[r2SCAN shifted to the HSE06 gap + spin-orbit coupling] NaBaIF2 (space group P4mm): onset of direct absorption at 1 per μm = 5.31 eV, calculated onset above band gap = 0.11 eV, onset of direct absorption at 10 per μm = 6.00 eV, direct absorption at 589 nm = 0.00 per μm, efficiency of an ideal solar cell 0.5 μm thick by direct absorption = 0.0 %
[r²SCAN] Au3As (space group Pmmn): states at Fermi level with spin-orbit coupling = 0.24 per eV per atom
[r²SCAN] Mg7Ga (space group P-6m2): width of hyperbolic range = 0.00 eV, mean interband ε2 from 800 to 2500 nm = 85
[r²SCAN] Au5Zn4Ga (space group P4/mmm, tetragonal): mean Bader basin volume (Au) = 20.1 Å³, mean Bader basin volume (Zn) = 11.3 Å³, mean Bader basin volume (Ga) = 13.7 Å³
[r²SCAN] V4W5Mo2 (space group C2/m): unscreened plasma energy of free electrons = 5.80 eV, least unscreened plasma energy over polarisations = 5.01 eV, lowest plasmon = 10.84 eV, plasmonic quality −ε1/ε2 at 633 nm = 0.05, sunlight absorbed by an opaque piece = 35 %, daylight through a 10 nm film = 18 %
[r²SCAN] WPd6Al (space group P4/mmm, tetragonal) (remark: metallic, and in good metals electrons carry most of the heat): bulk over shear modulus = 2.38, longitudinal sound speed = 5.18 km/s, transverse sound speed = 2.69 km/s, mean sound speed = 3.01 km/s, Debye temperature = 366 K, minimum lattice thermal conductivity = 0.98 W/(m K)
[r2SCAN+U] triclinic ferric vanadate: bulk over shear modulus = 2.24, longitudinal sound speed = 6.53 km/s, transverse sound speed = 3.46 km/s, mean sound speed = 3.86 km/s, Debye temperature = 489 K, minimum lattice thermal conductivity = 1.4 W/(m K)
[r2SCAN+rVV10] Cr2PaSe6 (space group C2/m): field gradient Vzz (Cr) = 1.70 ×10²¹ V/m², field gradient's asymmetry (Cr) = 0.11, quadrupole coupling size (Cr) = 6.16 MHz, highest NQR line (Cr) = 3.09 MHz
[r²SCAN] La2In3Sn3 (space group Pmmm): mean Bader charge (La) = 1.29 e, mean Bader charge (In) = -0.28 e, mean Bader charge (Sn) = -0.58 e
[r²SCAN] LaMgAu4Ga2 (space group R-3m, rhombohedral): mean Bader charge (La) = 1.70 e, mean Bader charge (Mg) = 1.63 e, mean Bader charge (Au) = -1.04 e, mean Bader charge (Ga) = 0.42 e
[r2SCAN+rVV10] Ni(ClO4)2 (space group R-3): magnetic moment = 0.18 μB per atom
[r²SCAN] ScPd8 (space group I4/mmm, tetragonal): reflectance (450 nm) = 51 %, reflectance (550 nm) = 57 %, reflectance (633 nm) = 62 %, reflectance (650 nm) = 63 %